DFT results

inward diffusion of O at the Si-terminated C49-TiSi2(021) surface, axes a < c < b, 1.2 O atoms/nm², from its most stable site on the surface to that up to 2.37 Å deep; RPBE on rescaled rev-vdW-DF2 geometries (remark: not checked against measurements; the real surface would probably be partly covered by its own adatoms; the saddle leads to a state with a displaced host atom); ZPE-uncorrected overall barrier: 2.68 eV
hydroxylated monoclinic-phase HfO2 (001), bridging OH site density 7.6 per nm², reaction O-Hf(NMe2)3* + H2O → O-Hf(NMe2)2(OH)* + HNMe2 (co-reactant's ligand exchange; following O-H* + Hf(NMe2)4 → O-Hf(NMe2)3* + HNMe2; the grafted Hf is bonded to two O and one OH of the surface), 1.06 nm² cell; HSE06-D3(BJ)//r2SCAN+rVV10 (remark: r2SCAN+rVV10 missed its lab check on barriers; the path ends above the lowest product, and the step's own rise may be far lower); E_a,overall incl. desorption (largest energy increase from any state to a later one): 1.04 eV
inward oxygen diffusion at NiAl(100) (Al-terminated), 1.5 O atoms/nm², from its most stable site on the surface to that up to 2.15 Å deep; r2SCAN+rVV10 on rescaled rev-vdW-DF2 geometries (remark: not checked against measurements; run without spin, though it may be magnetic); ZPE-uncorrected overall barrier: 3.55 eV
F out-diffusion at Si-terminated PtSi(011), axes b < a < c, 1.3 F atoms/nm², from its most stable site 2.37 to 4.73 Å deep to that up to 2.37 Å deep; BEEF-vdW on rescaled rev-vdW-DF2 geometries (remark: not checked against measurements); ZPE-uncorrected overall barrier: 1.14 eV